DFT results

Sc₃ZrNi₂ (P4/mmm); DFT-HSE06; calculated bandgap: 0.0 eV
AlGaN2 (P3m1), +1.2% uniaxial strain along [11-20]; vdW-DF2; calculated bandgap: 2.5 eV
Ca₂BiI (P4/mmm), P2/m order with 67% unlike pairs; DFT-HSE06 (remark: doubtful); calculated bandgap: 0.3 eV
Pt₅NiAs (P4/mmm); DFT-HSE06; calculated bandgap: 0.0 eV
Na2TlNbO4 (I-42m); SCAN; calculated bandgap: 3.8 eV
double perovskite Ba₂CdWO₆, at 12 GPa; HSE06@PBE; calculated bandgap: 4.7 eV
CS₂ (Cmce), at 3 GPa; DFT-r2SCAN; calculated bandgap: 2.5 eV
AgCu₂I₄ (P4̄2m); GFN1-xTB (tight binding); calculated bandgap: 0.0 eV
SrRh₂SiGe (I4mm); PBEsol+SOC; calculated bandgap: 0.0 eV
Ge₂SeTe (Cm), -1.5% biaxial strain in the (001) plane; mBJ; calculated bandgap: 0.6 eV
C₄H₁₂Br₂CuN₂₀ (P4nc), on the lattice of C4H12Cl2CuN20; DFT (LDA) (remark: doubtful: the gap is so narrow that the bands may be crossed or inverted); calculated bandgap: 0.1 eV
LaNi4Pb (Cmmm), on the lattice of LaNi4Ge; DFT-r2SCAN; calculated bandgap: 0.0 eV
LuTaSe₄ (P2/c), +5.4% shear strain between [001] and [010]; SCAN; calculated bandgap: 0.8 eV
GeSi2 (P-3m1), +1.2% biaxial strain in the (0001) plane; r2SCAN0; calculated bandgap: 1.5 eV
4H-ZnS (P6₃mc), +1% biaxial strain in the (11-20) plane; DD-PBE0; calculated bandgap: 3.2 eV [observed: unstrained ZnS (4H, P63mc): band gap 3.85 eV]
Ca3Fe2O5I2 (I4/mmm); WC; calculated bandgap: 0.0 eV
TiTa₅Ge₃ (R3), +0.8% biaxial strain in the (0001) plane; SG4; calculated bandgap: 0.0 eV
Sn4Ge4SeSTe6 (Pm), -2% biaxial strain in the (001) plane; DFT-r2SCAN; calculated bandgap: 0.2 eV
UNi₂B₂C (I4/mmm); BEEF-vdW; calculated bandgap: 0.0 eV
K₂Li₃Br₅ (C2/m); DD-r2SCANH; calculated bandgap: 7.4 eV
InAlPAs (Pmm2), at 1.5 GPa; HSE06@PBE; calculated bandgap: 1.8 eV
Sn3SiS4Se4 (P2/m), on the lattice of Sn3GeS4Se4; evGW0@r2SCAN; calculated bandgap: 1.6 eV
ZrPt₂Se₆ (C2/m), +2.4% biaxial strain in the (001) plane, other dimensions held; GW (G0W0@HSE06); calculated bandgap: 1.4 eV
As2S3 (Pnma), on the lattice of As2Se3; rev-vdW-DF2; calculated bandgap: 0.9 eV [observed: unstrained As2S3 (orpiment, P21/c): band gap 2.6 eV (approximate)]